DFT results

| formula | symmetry | case | functional | remark | result | measured |
|---|---|---|---|---|---|---|
| InCuMg₂Se₄ | Cm, no. 8 | Hf atom occupying an In lattice site (Hf_{In}), site fraction 1/6 | DFT (r2SCAN) | - | lattice constant a 15.28 Å; lattice constant b 4.212 Å; lattice constant c 7.204 Å; mean distance from the doped site to its 4 nearest neighbours 2.544 Å; change in volume per atom 0.371 % | - |
| Ga₃FeMg₂(110) surface | Cmcm, no. 63 | film 9.0 angstroms in thickness | DFT (r2SCAN) | - | work function 3.86 eV | - |
| tetragonal perovskite HfSrO₃ | - | - | hybrid DFT (HSE06) | - | lattice constant a 5.730 Å; lattice constant c 8.255 Å | - |
| AgPd₂Mg | P4/mmm, no. 123 | - | rev-vdW-DF2 | - | density of states within about 0.4 eV of the Fermi level 0.352 states/eV per atom | - |
| Zr₃HfN₂ | Cmmm, no. 65 | Sn atom occupying a Hf lattice site (Sn_{Hf}), site fraction 1/4 | GAM | - | substitution energy 2.46 eV | - |
| HfPbK₂Se₄ | P2/m, no. 10 | neutral K antisite on the Pb site (K_{Pb}), cell size N_atoms = 32 | DD-RSH-CAM | doubtful | net spin moment of the cell 0.000 μB; largest spin moment on one atom 0.000 μB | - |
| orthorhombic InAgSe₂(010) surface | - | film 12.8 angstroms in thickness | hybrid DFT (HSE06) | - | computed band gap 1.68 eV | bulk InAgSe2 (chalcopyrite, I-42d): band gap 1.24 eV |
| Pd₇Ti(100) surface | I4/mmm, no. 139 | film 9.7 angstroms in thickness | optB88-vdW | doubtful: it includes the strain energy of another functional's geometry | surface energy 1.92 J/m2 | - |
| CuFrO₂(100) surface | Cmcm, no. 63 | film 8.2 angstroms in thickness | r2SCAN+D4 | - | surface energy 0.29 J/m2 | - |
| Ga₃PdPt₄La₂ | C222, no. 21 | Ge atom occupying a Ga lattice site (Ge_{Ga}) (8-fold site), site fraction 1/9 | HSEsol | doubtful: the cells may differ in a second way, such as a distortion that only some of them made, so their differences needn't come from the stated change | density of states within about 0.4 eV of the Fermi level 0.366 states/eV per atom | - |
| Sn₂Zr₃Sc | P4̄m2, no. 115 | neutral Sn vacancy (V_{Sn}), 24-atom host supercell, chemical potentials taken from the elemental phases | SevenNet-l3i5 (machine-learned potential) | - | formation energy 3.37 eV | - |
| Mn2FeCo | R3m | (11-20) surface, 6.1 Å film | DFT (r2SCAN) | - | density of states within about 0.2 eV of the Fermi level 0.600 states/eV per atom; spin polarisation near the Fermi level -49.64 %; largest spin moment on one atom 4.157 μB | - |
| Mg3Pb3P2TeO14 | P321 | N substituting for O (site 3 of 3), 1 in 28 | hybrid DFT (HSE06) | - | substitution energy 5.11 eV | - |
| BiMnMg₁₄ | P6̄m2, no. 187 | - | r2SCAN+rVV10 | - | density of states within about 0.4 eV of the Fermi level 0.438 states/eV per atom; spin polarisation near the Fermi level -12.15 %; largest spin moment on one atom 4.371 μB | - |
| NiFeSr₂O₆ | Fm3̄m, no. 225 | - | hybrid DFT (HSE06) | doubtful | spin polarisation near the Fermi level 68.42 % | - |
| Co₄Nb₂ZrGe₄ | Immm, no. 71 | - | DFT (r2SCAN) | - | density 8.613 g/cm³; mean distance to the nearest neighbour 2.443 Å; lattice constant a 3.761 Å; lattice constant b 6.565 Å; lattice constant c 12.55 Å; mean distance from Nb to its 6 nearest neighbours 2.760 Å | - |
| NbV2C | Cmcm | (010) surface, 8.8 Å film | optB88-vdW | - | density of states within about 0.2 eV of the Fermi level 0.877 states/eV per atom | - |
| Ru₂WTi₃ | - | (110)-oriented slab, ca. 9 Å thick | DFT-PBEsol | - | work function 4.63 eV | - |
| In₄CdP₄Se(112̄0) surface | R3m, no. 160 | film 6.3 angstroms in thickness | HSE12 | - | computed band gap 1.58 eV | - |
| GaZr₃C₂ | P6₃/mmc, no. 194 | neutral interstitial Zr (Zrᵢ), cell size N_atoms = 36 | SOGGA | - | density of states within about 0.4 eV of the Fermi level 0.275 states/eV per atom | - |
| Sc10Sn3Sb3 | P-62m | neutral Sc-on-Sn antisite, 32-atom cell, from the pure elements | r2SCAN-L | doubtful: it includes the strain energy of another functional's geometry | formation energy 2.94 eV | - |
| Ba2FeNbO6 | Fm-3m | - | DFT (LDA) | not the ground state | magnetic moment 0.47 μB/atom | - |
| MnKSbCl₆ | P312, no. 149 | - | DFT-PBEsol | - | largest spin moment on one atom 4.400 μB | - |
| Al6C3N2 | R-3m | Cd substituting for Al (next to 1 C and 3 N), 1 in 18 | rMS-RPBEl | doubtful: it includes the strain energy of another functional's geometry | substitution energy 3.14 eV | - |
| ZnLa₂Ca(110) surface | P4mm, no. 99 | film 7.7 angstroms in thickness | DFT-PBEsol | - | work function 2.94 eV | - |
| BiAgBa | P6̄m2, no. 187 | - | DFT (LDA) | - | density of states within about 0.2 eV of the Fermi level 0.166 states/eV per atom; mean Fermi velocity 2.933 10⁵ m/s | - |
| MgIn2Ga2 | P4/mbm | (100) surface, 10.8 Å film | BEEF-vdW | - | density of states within about 0.2 eV of the Fermi level 0.436 states/eV per atom | - |
| GeSi₄ | I4₁/a, no. 88 | Sb atom occupying a Ge lattice site (Sb_{Ge}), site fraction 1/8 | hybrid DFT (HSE06) | doubtful: it includes the strain energy of another functional's geometry | substitution energy 1.16 eV | - |
| HfZr3Sb2P2 | P3m1 | neutral Hf-on-Sb antisite (next to 3 Hf and 3 Zr), 32-atom cell, from the pure elements | rev-vdW-DF2 | doubtful: it includes the strain energy of another functional's geometry | formation energy 4.27 eV | - |
| Co₇Ti₄Ge₆ | Im3̄m, no. 229 | Sb atom occupying a Ge lattice site (Sb_{Ge}), 8.33% Sb substitution | r2SCAN+SOC | - | density of states within about 0.4 eV of the Fermi level 0.783 states/eV per atom | - |
| AuPd₂Y₃Mg₃ | P6̄2m, no. 189 | - | PET-MAD-S 1.6 (machine-learned potential) | - | shear modulus (Hill average) 21.32 GPa; Young's modulus (Hill average) 57.89 GPa; elastic constant C11 88.81 GPa; elastic constant C12 49.96 GPa; elastic constant C13 63.04 GPa; elastic constant C33 80.77 GPa | - |
| Al₃Ru₂ | I4/mmm, no. 139 | Ge atom occupying a Ru lattice site (Ge_{Ru}), site fraction 1/10 | HSE03 | - | density of states within about 0.4 eV of the Fermi level 0.253 states/eV per atom | - |